Calculated properties

formula, symmetry, case, functional, DOS near EF (about ±0.2 eV) [states/eV per atom]
Hf6GaP2, No. 189, "(10-10) slab, film thickness 6.2 Å", r2SCAN meta-GGA, 1.235